First-principles data

## CH3N(CH3)CH2CHN(CH2)CH2 adsorbed on the Si-terminated NiSi2(111) surface
rev-vdW-DF2 results
remark: this method missed its lab check
formation energy (against CH4(g), NH3(g) and H2(g)): 5.20 eV

## clean Co(0001) surface, C atom (in C2H5; bonded to 3 H and C, and to Co of the surface) of reacted AlEt3 (split into C4H10Al (on Co) and C2H5 (on Co)), coverage 1.19 per nm²
RPBE ΔSCF on r²SCAN+rVV10 geometries results
remark: not checked against measurements; other products may be lower
core-level C 1s binding-energy shift (relative to C bonded to 3 H and C in gaseous AlEt3, after adding the adsorbate-free surface's work function): -0.77 eV

## dissociation of SiI3N(C(CH3)(NCH(CH3)2))(CH(CH3)2)* into SiI2N(C(CH3)(NCH(CH3)2))(CH(CH3)2)* and I* on the Si-terminated CoSi2(111) surface
harmonic transition-state theory on RPBE//rev-vdW-DF2 results
log10 of the backward rate constant in s⁻¹ (300 °C, per site at unit coverages): -0.4
log10 of the reaction probability per collision from the gas (300 °C): -20.2

## organosilicate glass (SiCOH) with CH3/Si = 2/3 (Si27C18O45H54 model), reaction Si-CH3 + NH3 → Si-NH2 + CH4 of one molecule with one Si-CH3 bond, at one 1.83 Å bond picked for a low transition state, with the attacked Si bonded to 3 O and 1 C, and the leaving C to 3 H and 1 Si at angles of 110°, 110° and 113° to the bond
PBE0-D3(BJ) on r²SCAN+rVV10 geometries results
remark: the same calculation in r2SCAN+rVV10 missed its lab check on reaction energies; the glass is a bond-switching model
reaction energy (from the free gas and the empty glass, with the by-product removed to the gas, negative if favourable): -0.66 eV

## elementary step CHC(O)CHC(C)O* + O* → CC(O)CHC(C)O* + OH* on Mo(111)
harmonic transition-state theory on optB88-vdW//rev-vdW-DF2 results
remark: the same calculation in rev-vdW-DF2 missed its lab check on barriers
log10 of the forward rate constant in s⁻¹ (200 °C, per site at unit coverages): 1.4
log10 of the forward rate constant in s⁻¹ (300 °C, per site at unit coverages): 3.5
log10 of the forward rate constant in s⁻¹ (400 °C, per site at unit coverages): 4.9
log10 of the backward rate constant in s⁻¹ (300 °C, per site at unit coverages): 9.8

## amorphous multicomponent oxide with In, Ga and Zn cations in a mole ratio of 3:2:1, O atom (bonded to 4 In; 3.27 Å from the defect) at an O vacancy (charge +2; the missing O was bonded to 2 In, 1 Ga and 1 Zn; nearest metals Zn at 2.5 Å, In at 2.8 Å, Ga at 2.8 Å, In at 3.3 Å and In at 3.5 Å)
HSE06 on r²SCAN geometries results
remark: such values missed their lab check; a learned potential made the glass; includes a lasting rearrangement of the glass
quadrupole coupling C_Q of ¹⁷O: 2.27 MHz

## a-In-Ga-O (cation ratio In:Ga = 1:1), In atom (bonded to 5 O; 2.67 Å from the defect) at interstitial H (charge -1; as a hydroxyl; nearest metals In at 2.7 Å, In at 2.7 Å, Ga at 2.9 Å, In at 3.0 Å and In at 3.0 Å)
LAK on r²SCAN geometries results
remark: such values missed their lab check, which had only other elements; a learned potential made the glass; metals trap two of the electrons, and in HSE06 such forms are almost never as stable as charge +1
quadrupole coupling C_Q of ¹¹⁵In: -188 MHz

## (101) face of alpha-cristobalite SiO2 carrying 4.9 hydroxyls per square nanometre as single silanols, C atom (bonded to H, O and 2 C) of intact adsorbed AlMe2(OiPr), coverage 0.61 per nm²
r²SCAN+rVV10 results
bond length C-H: 1.10 Å
bond length C-O: 1.45 Å
bond length C-C: 1.52 Å
height above the adsorbate-free surface's top heavy atom: 2.4 Å

## a fault with a vector of about [0.32 -0.5 0.18], which began as the Al-rich antiphase boundary on (1 0 1) with displacement vector 1/2[1 -1 0] in L12 Al3Sc
RPBE results
remark: not checked against measurements; it slid to another displacement vector as it relaxed
antiphase boundary energy (at the chemical potential of elemental Al): 0.365 J/m²

## amorphous multicomponent oxide with In, Ga and Zn cations in a mole ratio of 2:3:1, Ga atom (bonded to 5 O; to 4 O without the defect; 3.66 Å from the defect) at interstitial H (charge -1; as H on metal; nearest metals Ga at 1.6 Å, Zn at 1.7 Å, Ga at 2.5 Å, Ga at 3.0 Å and In at 3.0 Å)
LAK on r²SCAN geometries results
remark: such values missed their lab check; a learned potential made the glass; usually not the lowest form at this charge; includes a lasting rearrangement of the glass
quadrupole coupling C_Q of ⁷¹Ga: 27.3 MHz

## triclinic ordered Hf0.5Zr0.5O2 (space group P-1, triclinic), C_{Hf} defect, an ordered alloy
DFT-r2SCAN results
unpaired electrons (charge 0): 0.0
unpaired electrons (charge -1): 1
unpaired electrons (charge -2): 0.0
local moment on the C atom (charge -1, in its PAW sphere): 0.43 μB

## Ti 3-mer on Si(111) with a complete CH3 termination of one CH3 on every top Si atom, unreacted with the surface
rev-vdW-DF2 results
remark: the same calculation in r2SCAN+rVV10 missed its lab check; rests on an intact structure that is metastable against reacting with the surface
energy of the heaped or upright form less the flat-lying form: 0.08 eV

## (100)-oriented Si0.5Ge0.5 with a 2×1 surface whose dimer atoms each carry one Cl, etch step (*Ge)2(*SiCl)GeCl + H(g) → (*Ge)(*SiCl)GeHCl + *Ge• (H• breaking the Ge-Ge back bond), at a site with one Ge that starts bonded to Cl at 2.16, Ge at 2.44, Ge at 2.45 and Si at 2.47 Å, whose 2.45 Å bond breaks, 1.22 nm² cell
r²SCAN+rVV10 results
remark: one random arrangement of the alloy
zero-point correction to the reaction energy (from the separated reactants to the product): 0.19 eV

## gas-phase dissociative ionization e⁻ + IrMeF3 → IrF3⁺ + CH3 + 2 e⁻
CCSD(T)//ωB97X-D3(BJ) results
remark: not checked against measurements; includes a large, rough spin-orbit shift; a ground state's spin is unsure
thermochemical threshold energy at 0 K: 12.94 eV

## cubic Li (space group Im-3m, cubic), r2SCAN structure
DFT-HSE06 results
product ρλ of resistivity and mean free path (constant mean free path): 9.67 ×10⁻¹⁶ Ω m²

## gas-phase dissociation HfCp(OH)3⁻ → HfCp(OH)2 + OH⁻
ωB97M-V//ωB97X-D3(BJ) results
remark: not checked against measurements; the ion is at best metastable
dissociation energy at 0 K: 2.86 eV

## the aqueous cleavage of the Si-N bond of Si(OH)3-NHSiH3 (a cluster model of silicon nitride) by F⁻, 1 further explicit water, etchant at 1 mol/L, associative path
ωB97M-V/C-PCM//B3LYP-D4 results
remark: this method missed its lab check; the change with temperature is unreliable; with so few waters the separated reactants lie too high, so the etchant seems too reactive; ωB97M-V's Si-N barriers are far below those from measured etch rates
log10 of the Eyring rate per bond in s⁻¹ (80 °C, 1 mol/L of etchant): 4.1

## sixth transition state in the aqueous cleavage of the Si-N bond of Si(NH2)2F-NH2 (a cluster model of silicon nitride) by H3PO4, 3 further explicit waters, etchant at 1 mol/L, associative path; at this point: Si-N breaks
ωB97M-V/SMD//B3LYP-D4 results
Si-N Wiberg bond order (bond to the leaving group): 0.07
intrinsic atomic orbital charge on the central Si: 1.90 e
intrinsic atomic orbital charge on the leaving N: -0.86 e

## electron-induced cleavage of a free GeH3(CF3) molecule into neutral GeH3, the CF3⁺ fragment ion and 2 outgoing electrons
r²SCAN-D4//ωB97X-D3(BJ) results
remark: not checked against measurements
thermochemical threshold energy at 0 K: 12.14 eV

## Ge-centred dangling bond with Si₂Ge back-bonds near the SiO2/Si0.25Ge0.75(001) interface with Si0.25Ge0.75 at its own relaxed lattice constant, 1.4 Å into the Si0.25Ge0.75 from interface 1, Fermi level at the VBM of Si0.25Ge0.75, against H2 molecules
DFT-HSE06 results
remark: one site in one model; not checked against measurements
formation energy from the H-passivated site (charge +1): 0.84 eV
formation energy from the H-passivated site (charge 0): 0.79 eV
formation energy from the H-passivated site (charge -1): 1.31 eV

## gaseous Ga2I6 in the saturated vapor over solid Ga2I6, molecular crystal, space group P21/c, 2 formula units per primitive cell
r²SCAN-D4//rev-vdW-DF2 results
remark: the same calculation in rev-vdW-DF2 missed its lab check on differences between like compounds; melting and decomposition are ignored
mole fraction (at the temperature where the vapor pressure is 1 Torr): 0.40

## gas-phase reaction AlBr2Cl → AlBr2 + Cl
ωB97M(2)//PBE0-D3(BJ) results
remark: not checked against measurements
reaction enthalpy at 298 K: 474.2 kJ/mol

## gas-phase dissociation Zn(OH)(iPr-amd) → Zn(OH) + iPr-amd, iPr-amd: N,N'-diisopropylacetamidinato
B2GP-PLYP-D3(BJ)//ωB97X-D3(BJ) results
remark: not checked against measurements
bond dissociation energy at 0 K: 3.86 eV

## a free-standing (100) film of 6 cation layers cut from monoclinic (P21/c) ZrO2, with 3 H2O taken up on each face per 28 Å² cell
LDA on r²SCAN+rVV10 geometries results
remark: not checked against measurements; some molecules are loosely bound and turn easily; sensitive to the arrangement of H
magnitude of the difference between its faces' vacuum levels: 0.02 eV